Computed values

GaAl₂As₃(010) (Cc), GaAlAs₂ termination above Al₂As₂, from the bulk band edges
functional: DFT-r2SCAN
conduction band minimum below the vacuum level: 3.68 eV

CeTeCl(001) (Pnma), Cl termination above Ce, from the bulk band edges
functional: r²SCAN+rVV10
conduction band minimum below the vacuum level: 4.76 eV

RhSi₃P₃(100) (P2₁), Si termination above P, P, Si and Si, from the bulk band edges
functional: DFT-HSE06
conduction band minimum below the vacuum level: 3.94 eV

K₂PbCr₂O₈(0001) (R3̄m), K termination above 3 O, from the bulk band edges
functional: DFT-HSE06
conduction band minimum below the vacuum level: 1.89 eV

Y₃In₅S₁₂(101̄) (P2₁/m), a half-occupied layer of Y termination above InS, from the bulk band edges
functional: DFT-r2SCAN
conduction band minimum below the vacuum level: 4.11 eV

Ga₇BN₈(010) (Cm), Ga₃BN₄ termination above N, from the bulk band edges
functional: DFT-HSE06
conduction band minimum below the vacuum level: 3.02 eV

beta-Sr₂CrO₄(100) (Pna2₁), O (out of SrO) termination above Sr, SrO₂, Cr, O, O, Cr, SrO₂, O, Sr, SrO, SrO, O, Cr, O, O and CrO, from the bulk band edges
functional: DFT-HSE06
conduction band minimum below the vacuum level: 0.49 eV

V4Co5Sb5 (I-4), (312) surface, ending in Co over V4Co3Sb4, from the bulk band edges
functional: DFT-r2SCAN
conduction band minimum below the vacuum level: 3.91 eV

PtGeSeS₂(100) (C2/m), S termination above PtS, from the bulk band edges
functional: DFT-HSE06
conduction band minimum below the vacuum level: 4.47 eV

Sr₂YSbO₆(101̄4) (R3̄), O termination above O and Sr₂YSbO₂, from the bulk band edges
functional: DFT-HSE06
conduction band minimum below the vacuum level: 1.53 eV

MnSb₂F₁₂(011) (P1̄), F termination above F and F, from the bulk band edges
functional: r²SCAN+U+rVV10
conduction band minimum below the vacuum level: 5.92 eV

SnGe₂O₆(100) (C2/c), O termination above Sn, from the bulk band edges
functional: DFT-HSE06
conduction band minimum below the vacuum level: 5.39 eV

Al₂Te₂Se(010) (Imm2), AlTe termination above Se, from the bulk band edges
functional: r²SCAN+rVV10
conduction band minimum below the vacuum level: 3.80 eV

beta-NaCaAlF₆(101̄0), F termination above F, F and NaCaAl, from the bulk band edges
functional: DFT-HSE06
conduction band minimum below the vacuum level: 1.37 eV

SrZnCr(PO₄)₂(1̄11) (P1̄), Zn (out of ZnO) termination above O (out of ZnO) and O, from the bulk band edges
functional: r²SCAN+U
conduction band minimum below the vacuum level: 2.10 eV

Pb(AsF₆)F(101) (P1̄), F termination above Pb and F, from the bulk band edges
functional: DFT-HSE06
conduction band minimum below the vacuum level: 2.89 eV